First-principles data

1. Ni3Cu2Ga (space group P-3m1): DFT (LDA) (remark: doubtful: it includes the strain energy of another functional's geometry) E_f -0.19 eV per atom
2. Ba2GeNAs (space group P21/m): DFT (r2SCAN) E_f -0.89 eV per atom
3. Pt2CuAl (space group P4/mmm), tantalum-on-aluminum substitution (TaAl), 1 out of 8: DFT (PBEsol) average DOS within approximately ±0.4 eV of the Fermi level 0.236 states/eV per atom
4. BaCa3Pd (space group I4mm): DFT (PBEsol) wavenumber of the lowest-lying optical phonon at the Brillouin zone centre (negative if imaginary) 56.81 cm⁻¹
5. ordered Mg0.5Zn0.5SiP2 (space group I-4), arsenic-on-phosphorus substitution (AsP), 1 out of 16: MACE-MPA-0 (machine-learned potential) energy of substitution 0.29 eV
6. Sc2TiSnN (space group P4/mmm), lanthanum-on-scandium substitution (LaSc), 1 out of 12: DFT (LDA) (remark: doubtful: it includes the strain energy of another functional's geometry) energy of substitution 1.78 eV
7. K2Mo3As3 (space group P-6m2), V substituting for Mo (site 2 of 2), 1 in 12: DFT (r2SCAN) cell parameter a 10.21 angstrom, unit-cell parameter c 4.433 angstrom, average nearest-neighbor distance at the 10-coordinate dopant site 2.707 angstrom, volumetric strain based on volume per atom -0.032 %
8. ordered La2Rh2In0.5Ga0.5 (space group C2/m): SOGGA (remark: doubtful: it includes the strain energy of another functional's geometry) E_f -0.67 eV per atom
9. Ru3Ir (space group P-6m2), Au substituting for Ru (next to 3 Ir and 9 Ru), 1 in 27: DFT (PBEsol) average DOS within approximately ±0.4 eV of the Fermi level 0.857 states/eV per atom
10. ordered AlP0.25As0.75(11-20) surface (space group P3m1), d_slab = 6.0 Å: HISS ionization energy 6.26 eV
11. ordered Ga1.25Al0.75NP (space group R3m), neutral phosphorus vacancy (VP) (next to 1 Al and 3 Ga), calculated in a cell of 48 atoms: TM calculated gap between the highest occupied and lowest unoccupied levels 0.000 eV
12. MgY3Cu8 (space group Cm), gold-on-copper substitution (AuCu) (site 3 of 4), 1 out of 24: DFT (r2SCAN) average DOS within approximately ±0.4 eV of the Fermi level 0.554 states/eV per atom
13. WMoS3Se (space group Pmc21), Br substituting for S (site 3 of 3), 1 in 12: DFT (r2SCAN) calculated max. energy gap near E_F 0.661 eV, calculated gap between the highest occupied and lowest unoccupied levels 0.000 eV
14. TiNbAl6 (space group C2/m), neutral aluminum vacancy (VAl) (next to 8 Al, 1 Nb and 3 Ti), calculated in a cell of 24 atoms: revTPSS average DOS within approximately ±0.4 eV of the Fermi level 0.484 states/eV per atom
15. Hf3ZrP4 (space group P3m1), neutral P vacancy (site 2 of 4), 32-atom cell: MS-B86bl average DOS within approximately ±0.4 eV of the Fermi level 0.330 states/eV per atom
16. AuCuInSn3 (space group P3m1), Bi substituting for Sn (site 4 of 6), 1 in 18: PET-OMat-S (machine-learned potential) energy of substitution 0.30 eV
17. Cu2AgTaSSe3 (space group Cm): hybrid DFT (HSE06) electron effective mass 1.01 m0
18. ordered Mg1.5Hg0.5OS (space group C2): DFT (PBEsol) cell volume per atom 17.4 Å3/atom
19. Pt3Ge2 (space group Cmcm): HSE03 average DOS within approximately ±0.4 eV of the Fermi level 0.323 states/eV per atom
20. LaIr2CoAl4 (space group R-3m), neutral aluminum vacancy (VAl) (13-fold site), calculated in a cell of 32 atoms: hybrid DFT (HSE06) average DOS within approximately ±0.4 eV of the Fermi level 0.372 states/eV per atom
21. CaNiSi2, (11-20) film, about 8 Å thick (on the ordered crystal's own axes), with La for the outermost Ca: DFT (r2SCAN) electron work function 3.49 eV
22. BaPdCl4 (space group Pbcn), (010) surface, 6.2 Å film: hybrid DFT (HSE06) calculated lowest direct band-gap energy E_dir 3.159 eV
23. cadmium diarsenide (CdAs2) (space group I4122), palladium-on-arsenic substitution (PdAs), 1 out of 16: DFT (r2SCAN) energy of substitution 1.52 eV
24. K2AlH5 (space group P4/mmm), tin-on-aluminum substitution (SnAl), 1 out of 4: r2SCAN+rVV10 (remark: doubtful: the moment doesn't fit the electron count, so bands are partly filled on this k-mesh) total spin magnetic moment of the cell 0.556 μB, largest local magnetic moment (spin contribution) 0.055 μB